Simulation summary

* 4H-silicon carbide, Si-site Mg adjacent to C-site B, on the quasi-cubic site of C and the quasi-cubic site of Si, net spin 1 μB at charge -2 and 0 μB at charge -3: DD-r2SCAN + one-dimensional multiphonon theory with HSE06 coupling (remark: the pair isn't bound at some charges; such values missed their lab check badly, and real capture can be far faster) direct nonradiative multiphonon electron capture cross section at room temperature, initial charge state -2 1.2e-19 cm²